Computed values

Calculations on a Zn atom (neighbours O at 1.97, 1.97, 2.01 and 2.10 Å; nearest metal Ga at 3.11 Å; 3.7 Å from the defect) at an O vacancy with one H 3.9 Å away (charge 0; as H on metal; the missing O was bonded to 2 Ga and 1 Zn; the metals nearest to the vacant site are Zn at 1.4 Å, Ga at 1.9 Å, Ga at 2.3 Å, Zn at 3.1 Å and Zn at 3.7 Å) in amorphous In-Ga-Zn oxide (In:Ga:Zn = 1:3:2) with r2SCAN (remark: not checked against measurements; a learned potential made the glass; the isotropic part lacks core polarization; this form is never the stable one in HSE06) yield an isotropic ⁶⁷Zn hyperfine coupling of 13.1 MHz, a principal ⁶⁷Zn hyperfine value (smallest in size) of 12.0 MHz, a principal ⁶⁷Zn hyperfine value (middle in size) of 12.2 MHz and a principal ⁶⁷Zn hyperfine value (largest in size) of 15.1 MHz.
With optB88-vdW//rev-vdW-DF2, we obtain for the reaction Hf(MeCp)2* → Hf(MeCp)* + (MeCp)* on Hf/N-terminated HfN(100) (remark: the same calculation in rev-vdW-DF2 missed its lab check; only an estimate, as no saddle converged) an activation barrier from the adsorbed reactant of 0.63 eV.
Calculations on a pair made of an aluminum substitutional on calcium and a calcium vacancy in CaF2 (Fm-3m) (in the lowest-energy configuration along its migration path) with HSE06 (remark: a rival form or path lies close; not checked against measurements) yield a lowest principal value of the elastic dipole (positive if it expands the crystal) (charge -1, Fermi level at the valence band top) of 4.2 eV, a middle principal value of the elastic dipole (positive if it expands the crystal) (charge -1, Fermi level at the valence band top) of 6.1 eV and a highest principal value of the elastic dipole (positive if it expands the crystal) (charge -1, Fermi level at the valence band top) of 7.2 eV.
With ωB97M-V/SMD//B3LYP-D4, we obtain for the fourth intermediate in the aqueous cleavage of the Si-N bond of Si(NH2)2(OH)-NHSiH3 (a cluster model of silicon nitride) by H3PO4 (4 further explicit waters, etchant at 1 mol/L, associative path; at this point: adduct) a Si-N Wiberg bond order (bond to the leaving group) of 0.62, an intrinsic atomic orbital charge on the central Si of 1.75 e and an intrinsic atomic orbital charge on the leaving N of -1.16 e.
Calculations on the reaction Zr(N(CH3)2)3(Cp)* → Zr(N(CH3)2)3* + (Cp)* on Al-terminated D023-ZrAl3(110) with RPBE//rev-vdW-DF2 (remark: this method puts whole depositions too far uphill) yield a reaction energy (each species adsorbed separately) of -0.85 eV.
With r2SCAN, we obtain for Zr at the Rh(111)/TaN(0001) coincidence interface with Ta-terminated WC-type TaN (1 solute per 1.00 nm², 16:13 surface unit cell match, twist angle 13.9°, TaN strain 1.5% and 1.5%) (remark: not checked against measurements; an idealized interface, with no sites tried inside the TaN; the host has moments that may be an artifact; the conductor would break within itself first) a free-surface segregation energy from a substitutional site in bulk Rh (negative if bound) (solute on the TaN fracture surface) of 1.99 eV.
With r2SCAN+rVV10, we obtain for Si(111), with one F on each top Si atom, after adsorbing 10.4 F per nm² (1.15 nm² cell) (remark: a rebuilt layer, which a real surface needn't reach; from a provisional projection) a mean F-Si ICOHP (added F bonded to 1 Si) of -8.66 eV and a mean F-Si bond order ICOBI (added F bonded to 1 Si) of 0.68.
Calculations on C on O's site next to C on O's site in HfO2 (Pca21) (charge -1, at a 4-fold site of O, C1 symmetry, local vibrational mode: the highest of 2, mainly a stretch of C-C) with HSE06 at r2SCAN's lattice (remark: its lab check passed, but had no case like this) yield a harmonic wavenumber of 1087 cm-1.
Calculations on a C atom (in C5H7O2; bonded to O and 2 C; one of 2 alike) of the adsorbed product of the step Cu(acac)2 → Cu(acac)* + acac* on clean Al(111) (coverage 0.91 × 10¹⁴ cm⁻²) with PBEsol ΔSCF on r2SCAN+rVV10 geometries (remark: its lab check passed, but had no case like this; the product may have lower forms) yield a core-level C 1s binding energy (from the Fermi level, calibrated to one measured line) of 285.75 eV.
Calculations on a Zn atom (bonded to 4 O at 1.87 to 2.10 Å) in amorphous In-Zn oxide (In:Zn = 1:3) (defect-free, quenched sample 6) with r2SCAN with semicore states (remark: such values missed their lab check; a learned potential made the glass) yield a quadrupole coupling C_Q of ⁶⁷Zn of 31.0 MHz.
Calculations on a pair made of a boron substitutional on gallium and a beryllium substitutional on gallium in wurtzite GaN (P63mc) (charge 0, spin 1/2, about Cs symmetry, nucleus: Ga with 4 N at 1.92 to 2.01 Å, 2.01 Å from the atom with the most spin, mean of 2 alike) with DD-PBE0 on HSE06 geometries (remark: the isotropic part lacks core polarization) yield an isotropic ⁶⁹Ga hyperfine coupling a of -85.7 MHz and an axial ⁶⁹Ga hyperfine coupling b (A∥ = a + 2b) of -1.24 MHz.
With HISS, we obtain for V_Ga + H near the Al2SiO5/GaN(0001) interface (interface 1 (Al2SiO5 on Ga-polar GaN(0001)), 3.5 Å into the GaN) (remark: one site in one model; the defect moves or rebonds away from this site; includes a wider rearrangement of the stack; an unsure charge correction; not checked against measurements) a binding energy (positive if bound) relative to a free H atom (charge +4 before and after) of 4.03 eV, a binding energy (positive if bound) relative to a free H atom (charge +3 before and after) of 4.25 eV and a binding energy (positive if bound) relative to a free H atom (Fermi level at the VBM of GaN) of 4.03 eV.
With HSE06 ΔSCF on r2SCAN+rVV10 geometries, we obtain for a C atom (bonded to 2 H, N and C; one of 4 alike) of intact adsorbed SiH2(NEt2)2 on dried non-crystalline SiO2 with strained, surface-exposed Si and free OH at an areal density of 1.4 nm⁻² (coverage 0.69 × 10¹⁴ cm⁻²) (remark: not checked against measurements; one small patch, and a learned potential made the glass; the surface is metastable, as it has a lower form; at best metastable, as a reacted form is lower) a core-level C 1s binding-energy shift (relative to C bonded to 2 H, N and C in gaseous SiH2(NEt2)2) of 0.93 eV.
Calculations on a pair made of an arsenic substitutional on silicon and a boron substitutional on carbon in 4H-SiC (most stable geometry for each charge state) with HSE06 (remark: its two charges lie on unlike sites or axes; not checked against measurements) yield a transition level above valence band (+1/0) of 0.16 eV, a pressure coefficient of the transition level's height above the valence band (+1/0) of 1 meV/GPa and a pressure coefficient of the transition level's depth below the conduction band (+1/0) of 1 meV/GPa.
With PBEsol on r2SCAN geometries, we obtain for Cd migration by the vacancy mechanism in RuSi (Pm-3m) (on Si's site, paired with a vacancy of Si) (remark: not checked against measurements; may not be converged with the cell's size) a solute-vacancy binding energy (positive if they attract) of -0.16 eV.
With r2SCAN, we obtain for a Zn atom (bonded to 4 O; to 3 O without the defect; 2.30 Å from the defect) at interstitial H (charge -1; as a hydroxyl; nearest metals Zn at 2.3 Å, Ga at 2.5 Å, Ga at 3.1 Å, Zn at 3.4 Å and Ga at 3.4 Å) in amorphous oxide of Ga and Zn in the atomic ratio 2:1 (remark: such values missed their lab check; a learned potential made the glass; metals trap two of the electrons) a quadrupole coupling C_Q of ⁶⁷Zn of 13.9 MHz and a field-gradient asymmetry η of 0.79.